DFT results

* magnesium orthosilicate (Mg₂SiO₄) (Cmc2₁, no. 36), calcium substitutional on magnesium (4-fold site), 1 in 12: r²SCAN (remark: doubtful) substitution energy -0.29 eV
* FeHfF6 (Fm-3m), In substituting for Hf, 1 in 4: GGA-PBEsol (remark: doubtful: two programs disagree under PBEsol) substitution energy 5.17 eV
* AgCuZnSnTe₄ (I4̄, no. 82), gold substitutional on zinc, 1 in 5: MACE-MPA-0 (machine-learned potential) substitution energy 0.76 eV
* Nb₂V₃Al (R3̄m, no. 166), tungsten substitutional on vanadium, 1 in 12: GGA-PBEsol substitution energy 0.03 eV
* Ca₂Au₂PSb (P3m1, no. 156), bismuth substitutional on antimony, 1 in 9: HSE substitution energy 0.74 eV
* L12 Pt₃Ag (Pm3̄m, no. 221), magnesium substitutional on platinum, 1 in 24: r2SCAN+D3(BJ)+SOC (remark: doubtful: it includes the strain energy of another functional's geometry) substitution energy -1.72 eV
* Y₂GaSnGe (P2₁/m, no. 11), cadmium substitutional on gallium, 1 in 6: r²SCAN substitution energy 1.07 eV
* Au₁₂Ge (Im3̄, no. 204), palladium substitutional on gold, 1 in 24: r2SCAN+rVV10+SOC (remark: doubtful: it includes the strain energy of another functional's geometry) substitution energy -0.49 eV
* CdAs2 (I4122), Zn substituting for Cd, 1 in 8: SG4 substitution energy -0.01 eV
* CoSi4 (I4/mmm), Zn substituting for Co, 1 in 5: N12 substitution energy 4.23 eV
* PtPd₃Ga₄ (R3, no. 146), zinc substitutional on gallium (next to 6 Ga, 6 Pd and 1 Pt), 1 in 16: GGA-PBEsol substitution energy 0.46 eV
* hafnium trisulfide (HfS₃) (P2₁/m, no. 11), niobium substitutional on hafnium, 1 in 12: r2SCAN+D3(BJ)-ATM (remark: doubtful) substitution energy 2.05 eV
* ordered Ga₀.₇₅Al₀.₂₅N (Pmm2, no. 25), silicon substitutional on nitrogen (next to 1 Al and 3 Ga), 1 in 16: HSE (remark: doubtful: it includes the strain energy of another functional's geometry) substitution energy 6.29 eV
* Mg₂PtGaO₆ (R3, no. 146), silicon substitutional on gallium, 1 in 4: HSE substitution energy -3.73 eV
* Ga₇Te₁₀ (R32, no. 155), cadmium substitutional on tellurium (site 1 of 5), 1 in 20: r²SCAN (remark: doubtful: it includes the strain energy of another functional's geometry) substitution energy 2.61 eV
* Ba₂CuO₃ (Immm, no. 71), beryllium substitutional on copper, 1 in 5: HSE (remark: doubtful: it includes the strain energy of another functional's geometry) substitution energy -3.85 eV
* TaSn₂S₃Se₃ (P3m1, no. 156), tellurium substitutional on selenium (site 1 of 3), 1 in 12: PET-OMAD-S (machine-learned potential) (remark: doubtful: it includes the strain energy of another functional's geometry) substitution energy 0.71 eV
* Ti₄Ga₂AlGe₅ (C2, no. 5), hafnium substitutional on titanium (12-fold site), 1 in 16: GGA-PBEsol substitution energy -0.18 eV
* alpha2-trititanium aluminide, molybdenum substitutional on titanium, 1 in 18: SevenNet-0 (machine-learned potential) substitution energy -0.26 eV
* ZrTiSeTe₃ (Pm, no. 6), indium substitutional on titanium, 1 in 4: PET-OMAD-S (machine-learned potential) (remark: doubtful: it includes the strain energy of another functional's geometry) substitution energy 2.24 eV
* chalcopyrite copper aluminum diselenide, palladium substitutional on copper, 1 in 16: TM (remark: doubtful: it includes the strain energy of another functional's geometry) substitution energy 0.97 eV
* MoO3-II (P21/m), Ga substituting for Mo, 1 in 8: r²SCAN (remark: doubtful: it includes the strain energy of another functional's geometry) substitution energy 4.62 eV
* Y2IrNi (Fm-3m), Hf substituting for Y, 1 in 16: r²SCAN substitution energy -0.16 eV
* Ta₂CrB₂ (P4/mbm, no. 127), gallium substitutional on boron, 1 in 12: HSE substitution energy 3.19 eV